α-cristobalite SiO2(101) slab terminated with Cl at an areal density of 4.9 nm⁻², etch step (*O)3SiCl + HCl(g) + H2O(g) → (*O)2SiCl2 + *OH + H2O(g) (HCl breaking the Si-O back bond, with H2O as the proton's relay), 1.63 nm² cell | r²SCAN+rVV10 (remark: this method missed its lab check on barriers; a better way to the gas may need less) | overall activation energy (maximum energy rise from any state to any later state, desorption included) 1.90 eV
Pd_2 on OH-covered monoclinic HfO2(-111) (terminal OH: 2.3 nm⁻², bridging OH: 2.3 nm⁻²), lowest form found, unreacted with the surface | HSE06+D3(BJ)//r²SCAN+rVV10 (remark: the same calculation in r2SCAN+rVV10 missed its lab check) | energy gain per atom on clustering of isolated adatoms (positive if clustering is favourable) -0.17 eV | energy to remove one atom from the cluster as an isolated adatom -0.34 eV | binding energy per atom relative to free atoms (positive = bound) 2.00 eV